Computed values

DFT (PBEsol) run on MnP-type platinum silicide, silver on the platinum site (Ag_Pt), 25% Ag finished: DOS within ~0.4 eV of EF = 0.312 states/eV per atom
DFT (PBE) run on Pt2Si3 [P6_3/mmc, No. 194] finished: DOS within ~0.4 eV of EF = 0.278 states/eV per atom
DFT (PBE) run on C15 NbCr2 [Fd-3m, No. 227], neutral niobium monovacancy (V_Nb), 24-atom cell (remark: doubtful) finished: DOS within ~0.4 eV of EF = 0.945 states/eV per atom
GFN1-xTB (tight binding) run on Si2CGe [P3m1], B substituting for C (site 2 of 2), 25% B finished: DOS within ~0.4 eV of EF = 0.156 states/eV per atom